Calculated properties

At the HSE06+D3 level, N3Cl (Cmc21) shows a calculated bandgap of 3.84 eV. At the DFT-HSE06 level, F24H12KO2V3 (R-3) shows a calculated bandgap of 5.23 eV. According to DFT-HSE06, AsCu7F5O7 (Fdd2) has a calculated bandgap of 3.03 eV. In experiments on CaCuO2 (P4/mmm), the band gap is 1.5 eV. At the r²SCAN+U level, CaCuO2 (P4/mmm) shows a calculated bandgap of 0.85 eV. According to r²SCAN+rVV10, BF6P (P2_1/m) has a calculated bandgap of 5.94 eV. At the DFT-r2SCAN level, B2GaPt2 (Cmmm) shows a calculated bandgap of 0.00 eV. At the DFT-HSE06 level, F6S2Sb (C2) shows a calculated bandgap of 3.41 eV. At the DFT-r2SCAN level, Mn2Na4O10RhSc3 (P3m1) shows a calculated bandgap of 1.42 eV. According to DFT-r2SCAN, AlAs4Ca3La (Cc) has a calculated bandgap of 1.07 eV. At the HSE06+D3 level, NiO8Te3 (Ia-3) shows a calculated bandgap of 2.00 eV. At the r²SCAN+U+rVV10 level, MoO7W2 (P1) shows a calculated bandgap of 0.41 eV. According to DFT-r2SCAN, AlN5Si3 (P6_3) has a calculated bandgap of 2.58 eV. According to DFT-r2SCAN, CCa3Se (P6_3mc) has a calculated bandgap of 0.00 eV. At the DFT-r2SCAN level, CaGaSb2 (Cm) shows a calculated bandgap of 0.00 eV. According to DFT-r2SCAN, BBe4N (I4_1/amd) has a calculated bandgap of 0.75 eV. At the r²SCAN+U level, FeF3 (iron(III) fluoride) (C2/m) shows a calculated bandgap of 3.37 eV.